DFT results

crystal  space group  method  HSE06 rms displacement of Sr along one axis at 298 K [Å]  Sr phonon band center from HSE06 [cm-1]
monoclinic SrRh2O4  P2_1/m  harmonic phonons in HSE06 (as a correction to r2SCAN's)  0.081  141